First-principles data

At the DFT (LDA) level, (La, Sc) co-substituted perovskite BaTiO3 (1 La on Ba sites and 1 Sc on Ti sites per 8 formula units) (stress-free crystal modeled by one SQS with R3m symmetry, pseudocubic lattice constants a ≤ b ≤ c) (remark: not checked against measurements; the cell is polar, so this may be a frozen ferroelectric's response; includes local shifts around the defects) shows an ionic polarization from formal charges of 17.5 μC/cm².